Computed values

We ran ωB97M-V/SMD//B3LYP-D4 on the second intermediate in the aqueous cleavage of the Zr-O bond of Zr(OH)3-OZr(OH)3 (a cluster model of ZrO2) by oxalic acid (3 further explicit waters, etchant at 1 mol/L, a path on which the metal first binds the new group; at this point: with the bond whole and a new group other than water on the metal) and found that its Zr-O Wiberg bond order (bond to the leaving group) is 0.54, its intrinsic atomic orbital charge on the central Zr is 1.77 e and its intrinsic atomic orbital charge on the leaving O is -0.81 e.